Crystal  Space group  System  Method  Density of states within about 0.4 eV of the Fermi level [states/eV per atom]
Nb6CrGa2  P31m, no. 157  substitutional Ge on the Ga site, site fraction 1/6  r2SCAN+SOC  0.758